[r2SCAN+rVV10] Ge3Sc2Se3Te3 (R3m): energy of formation = -0.9 eV per atom